Q: What does r²SCAN+D3(BJ) give for Au2Ag8InSb [C2/m]?
A: The cell volume per atom is 17.9 Å³/atom.

Q: What does PET-OMAD-S (machine-learned potential) give for BaNbNO2 [P4mm]?
A: The B0 is 117 GPa.

Q: What does vdW-DF-cx give for SrAg2Zn [R3m]?
A: The calculated energy gap is 0.00 eV.

Task: estimate the r2SCAN result for Ti3Fe2Zn [P4/mmm] (at 5 GPa) (remark: without LO-TO splitting).
Answer: highest-frequency Γ mode without LO–TO splitting 368 cm⁻¹

Q: What does PBEsol give for AgIn2PS2 [I-4m2]?
A: The Voigt–Reuss–Hill shear modulus is 20.12 GPa, the modulus of elasticity (Hill average) is 54.60 GPa, the single-crystal elastic constant C11 is 100.2 GPa, the single-crystal elastic constant C12 is 37.24 GPa, the single-crystal elastic constant C13 is 54.58 GPa and the single-crystal elastic constant C33 is 79.36 GPa.

Task: estimate the PET-OMAD-S (machine-learned potential) result for WRh5 [P-62m].
Answer: lowest ω_opt(Γ) (< 0 if imaginary) 137.8 cm⁻¹

Task: estimate the TPSS result for Sn3As4 [P-43m].
Answer: calculated lowest direct band-gap energy E_dir 0.642 eV

Q: What does r2SCAN give for Al5P2As3 [I-4m2]?
A: The static dielectric constant κ is 9.9.

Task: estimate the AM05 result for CaMgRh2Ge2 [P-3m1].
Answer: cell volume per atom 17.8 Å³/atom

Q: What does r2SCAN give for Mo5W [P4/mmm] (on the lattice of Ta5W)?
A: The density of states within about 0.2 eV of the Fermi energy is 0.552 states/eV per atom, the isotropically averaged Drude plasma energy is 6.962 eV, the Drude plasma frequency for light polarized in the basal plane is 7.000 eV, the unscreened plasma frequency along c is 6.884 eV, the ⟨ρλ⟩ (orientational average) is 8.021 10⁻¹⁶ Ω m² and the basal-plane resistivity scaling figure of merit (ρ0λ) is 8.016 10⁻¹⁶ Ω m².

Task: estimate the PBEsol result for Lu2SiS [R-3m].
Answer: θD from the mean sound velocity 275.2 K

Task: estimate the EV93 result for Na2HfAs2 [P-3m1].
Answer: calculated lowest direct band-gap energy E_dir 0.722 eV